First-principles data

Formula & Case & Functional & Remark & Result \\
\hline
non-crystalline InGaZnO$_4$ & Zn atom (bonded to 4 O; 3.88 Å from the defect) at interstitial H (charge -1; as H on metal; nearest metals Zn at 1.7 Å, Ga at 1.8 Å, Zn at 2.7 Å, Ga at 2.9 Å and Zn at 3.0 Å) & LAK on r2SCAN geometries & such values missed their lab check; a learned potential made the glass; usually not the lowest form at this charge & electric quadrupole interaction constant C_Q(⁶⁷Zn) 42.0 MHz \\
amorphous 2:1:1 indium-gallium-zinc oxide & Zn atom (neighbours O at 1.87, 1.91, 1.99 and 2.15 Å; nearest metal Ga at 3.10 Å; 1.85 Å from the defect) at an O vacancy (charge +2; the missing O was bonded to 1 In, 1 Ga and 2 Zn; nearest metals Zn at 1.9 Å, Ga at 2.0 Å, In at 2.0 Å, Zn at 2.7 Å and Zn at 3.7 Å) & HSE06 on r2SCAN geometries & such values missed their lab check; a learned potential made the glass; includes a lasting rearrangement of the glass; the sign means little, as η is near 1 & electric quadrupole interaction constant C_Q(⁶⁷Zn) -24.8 MHz; η$_Q$ 0.85 \\
a-InZnO (In:Zn = 1:3) & Zn atom (bonded to 4 O at 1.89 to 2.06 Å), quenched sample no. 1, free of defects & r2SCAN with semicore states & such values missed their lab check; a learned potential made the glass & electric quadrupole interaction constant C_Q(⁶⁷Zn) 34.7 MHz \\
amorphous 1:3:2 indium-gallium-zinc oxide & Zn atom (bonded to 4 O at 1.92 to 2.03 Å), quenched sample no. 5, free of defects & r2SCAN & such values missed their lab check; a learned potential made the glass & electric quadrupole interaction constant C_Q(⁶⁷Zn) 15.2 MHz; η$_Q$ 0.87 \\
amorphous 1:1:4 indium-gallium-zinc oxide & Zn atom (bonded to 4 O at 1.92 to 2.01 Å), quenched sample no. 4, free of defects & r2SCAN with semicore states & such values missed their lab check; a learned potential made the glass & electric quadrupole interaction constant C_Q(⁶⁷Zn) 11.4 MHz \\
amorphous In-Ga-Zn oxide (In:Ga:Zn = 5:1:3) & Zn atom (bonded to 4 O; 2.79 Å from the defect) at an O vacancy (charge +2; the missing O was bonded to 2 In and 2 Zn; nearest metals Zn at 2.3 Å, In at 2.6 Å, Zn at 2.8 Å, In at 2.8 Å and Ga at 3.1 Å) & r2SCAN & such values missed their lab check; a learned potential made the glass; includes a lasting rearrangement of the glass & electric quadrupole interaction constant C_Q(⁶⁷Zn) 27.2 MHz; η$_Q$ 0.11 \\
amorphous 1:1:2 indium-gallium-zinc oxide & Zn atom (bonded to 4 O at 1.90 to 2.04 Å), quenched sample no. 2, free of defects & LAK on r2SCAN geometries & such values missed their lab check; a learned potential made the glass; the sign means little, as η is near 1 & electric quadrupole interaction constant C_Q(⁶⁷Zn) -17.9 MHz \\
amorphous 5:1:6 indium-gallium-zinc oxide & Zn atom (bonded to 4 O; 3.64 Å from the defect) at an O vacancy (charge +2; the missing O was bonded to 2 In and 2 Zn; nearest metals In at 2.2 Å, Zn at 2.2 Å, Zn at 2.2 Å, In at 2.3 Å and Zn at 3.6 Å) & HSE06 on r2SCAN geometries & such values missed their lab check; a learned potential made the glass; includes a lasting rearrangement of the glass & electric quadrupole interaction constant C_Q(⁶⁷Zn) -13.8 MHz \\
amorphous 3:1:2 indium-gallium-zinc oxide & Zn atom (bonded to 4 O; 3.32 Å from the defect) at interstitial H (charge +1; as a hydroxyl; nearest metals Zn at 2.5 Å, In at 2.7 Å, Ga at 2.8 Å, Ga at 3.0 Å and In at 3.1 Å) & HSE06 on r2SCAN geometries & such values missed their lab check; a learned potential made the glass; the structure isn't a minimum in HSE06 & electric quadrupole interaction constant C_Q(⁶⁷Zn) 33.9 MHz \\
amorphous 3:1:1 indium-gallium-zinc oxide & Zn atom (neighbours O at 1.95, 1.99 and 2.03 Å; H at 1.63 Å; nearest metal Zn at 2.79 Å; 1.63 Å from the defect) at interstitial H (charge -1; as H on metal; nearest metals Zn at 1.6 Å, Zn at 1.7 Å, In at 2.6 Å, In at 2.7 Å and In at 3.5 Å) & HSE06 on r2SCAN geometries & such values missed their lab check; a learned potential made the glass; usually not the lowest form at this charge; includes a lasting rearrangement of the glass; the sign means little, as η is near 1 & electric quadrupole interaction constant C_Q(⁶⁷Zn) 13.9 MHz; η$_Q$ 0.91 \\
a-GaZnO (Ga:Zn = 1:1) & Zn atom (bonded to 4 O; 3.74 Å from the defect) at interstitial H (charge -1; as H on metal; nearest metals Zn at 1.7 Å, Zn at 1.9 Å, Zn at 2.3 Å, Zn at 2.8 Å and Zn at 3.0 Å) & HSE06 on r2SCAN geometries & such values missed their lab check; a learned potential made the glass; usually not the lowest form at this charge; includes a lasting rearrangement of the glass; the sign means little, as η is near 1 & electric quadrupole interaction constant C_Q(⁶⁷Zn) -21.8 MHz \\
a-InZnO (In:Zn = 2:1) & Zn atom (bonded to 5 O at 1.94 to 2.14 Å), quenched sample no. 1, free of defects & LAK on r2SCAN geometries & such values missed their lab check; a learned potential made the glass; the sign means little, as η is near 1 & electric quadrupole interaction constant C_Q(⁶⁷Zn) -10.9 MHz \\